{"compound": "H2InTiO4", "space_group": "Pm", "system": "on the lattice of H2InCrO4", "method": "PBE", "average distance from each atom to its closest neighbor [Å]": 1.406, "mean bond length between the Ti site and its 6 nearest neighbours [Å]": 2.069}
{"compound": "MnGa2S4", "system": "sheet, +2.25% biaxial strain in its plane", "method": "PBE", "average distance from each atom to its closest neighbor [Å]": 2.365, "out-of-plane distance between the outermost atoms [Å]": 9.017, "minimum distance from Mn to its nearest neighbors [Å]": 2.329, "longest Mn bond length in the first coordination shell [Å]": 2.439}
{"compound": "MgZnCl4", "space_group": "C2/m", "system": "+3.6% biaxial strain in the (100) plane, other dimensions held", "method": "PBE+D3(BJ)", "average distance from each atom to its closest neighbor [Å]": 2.514, "minimum distance from Mg to its nearest neighbors [Å]": 2.532, "longest Mg bond length in the first coordination shell [Å]": 2.540}
{"compound": "yavapaiite-type MoBaP2O8", "system": "(001) in-plane biaxial strain of +1.6%, no out-of-plane cell relaxation", "method": "PBEsol", "average distance from each atom to its closest neighbor [Å]": 1.684, "minimum distance from O to its nearest neighbors [Å]": 1.520, "longest O bond length in the first coordination shell [Å]": 1.567}
{"compound": "Sn2Cd2S3Se", "space_group": "Pm", "system": "in the unit cell of Pb2Sn2S3Se", "method": "PBEsol", "average distance from each atom to its closest neighbor [Å]": 2.695, "mean bond length between the Cd site and its 6 nearest neighbours [Å]": 2.888}
{"compound": "Ga3Se2S", "system": "sheet", "method": "r²SCAN", "average distance from each atom to its closest neighbor [Å]": 2.407, "out-of-plane distance between the outermost atoms [Å]": 4.827, "unit-cell parameter a [Å]": 3.709, "unit cell dimension b [Å]": 19.26, "mean bond length between the Ga site and its 4 nearest neighbours [Å]": 2.425}
{"compound": "ZrHfSeS3O2", "system": "sheet, biaxial in-plane strain ε = +2%", "method": "PBE", "average distance from each atom to its closest neighbor [Å]": 2.123, "out-of-plane distance between the outermost atoms [Å]": 6.180, "minimum distance from Se to its nearest neighbors [Å]": 1.908, "longest Se bond length in the first coordination shell [Å]": 1.908}
{"compound": "Li2TaNbO6", "space_group": "R-3", "system": "+1.5% shear strain between [11-20] and [1-100]", "method": "PBE", "average distance from each atom to its closest neighbor [Å]": 1.996, "minimum distance from Li to its nearest neighbors [Å]": 2.004, "longest Li bond length in the first coordination shell [Å]": 2.020}